formula	symmetry	system	functional	remark	result
monoclinic GaTe	C2/m	+4.5% uniaxial strain along [010]	r2SCAN+D3(BJ)	-	elastic strain energy 11.72 meV per atom; tension-positive uniaxial stress 2.632 GPa
SrCaAl4O8	F-43m, cubic	-	r2SCAN+D3(BJ)-ATM	-	V/N 11.1 Å^3/atom
YNbSi	P4/nmm, tetragonal	-	PBEsol	-	formation energy from the elements -0.68 eV per atom
YOI	Pmmn, orthorhombic	-	r2SCAN+D3(BJ)	-	formation energy from the elements -3.08 eV per atom
Ca2ThS4	Cmmm, orthorhombic	uniaxial [001] strain of -4.5%, laterally clamped	r2SCAN	-	lowest zone-centre optic mode frequency (negative when imaginary) 62.69 1/cm; average high-frequency dielectric constant 4.645; isotropically averaged refractive index n(λ → ∞) 2.155
BeCdGe2As4	I-4, tetragonal	-	r2SCAN+SOC	-	formation energy from the elements -0.17 eV per atom
Ta2RuAl3	R-3m	-	LAK	-	V/N 15.6 Å^3/atom
In3Ga5Se5S3	P3m1, trigonal	pressurized to 1 GPa	r2SCAN+D3(BJ)	without LO-TO splitting	ω_max(Γ) 326 1/cm